Simulation summary

With DFT-r2SCAN, we obtain for a neutral missing B atom (site 3 of 3) in Ir₃Mo₂B₅ (No. 44) (vs. pure elements, 50 atoms/cell) a formation enthalpy of 2.55 eV.
With DFT-PBEsol, we obtain for a neutral missing Bi atom (site 1 of 2) in parkerite-type Bi₂Ni₃Se₂ (vs. pure elements, 28 atoms/cell) a formation enthalpy of 0.97 eV.